RPBE//rev-vdW-DF2 predicts that the reaction Ru(C6H6)(chd)* → Ru(C6H6)* + chd* on Ru(0001) precovered with 7.5 CO per nm² (1.59 nm² cell, chd: 1,3-cyclohexadiene) (remark: the barrier may be too high, as the path starts above the reactants' lowest state; the path may rise further; any barrier to entering the layer is left out; only an estimate, as no saddle converged) has an apparent activation energy relative to the gas-phase reactant of 4.13 eV. r²SCAN+rVV10//rev-vdW-DF2 predicts that the elementary step (CH3)2NNH2* → N(CH3)2* + NH2* over Ir(111) at an (EtCp) precoverage of 1.9 per nm² (in-plane cell area 1.61 nm²) (remark: the same calculation in rev-vdW-DF2 missed its lab check on clean surfaces' barriers; any barrier to entering the layer is left out) has an apparent activation energy relative to the gas-phase reactant of -1.25 eV. r²SCAN+rVV10//rev-vdW-DF2 predicts that the reaction NH3* → NH2* + H* on Mo(110) with 1.1 toluene per nm² preadsorbed (in-plane cell area 1.75 nm²) (remark: the same calculation in rev-vdW-DF2 missed its lab check on clean surfaces' barriers; any barrier to entering the layer is left out) has an apparent activation energy relative to the gas-phase reactant of -0.34 eV. rev-vdW-DF2 gives the reaction Rh(cod)(Cp)* → Rh(cyclo[CH2CH2CHCHCH2CHCHCH])(Cp)* + H* on Rh(211) precovered with 7.9 O per nm² (1.78 nm² cell, cod: 1,5-cyclooctadiene) (remark: this method missed its lab check on clean surfaces' barriers; the barrier may be too high, as the path starts above the reactants' lowest state; the layer rearranges into a higher form than its reference, and a lower one may exist) an apparent activation energy relative to the gas-phase reactant of -0.15 eV and a difference in gas-referenced transition-state energy between the covered and clean surfaces (covered − clean) of 2.59 eV.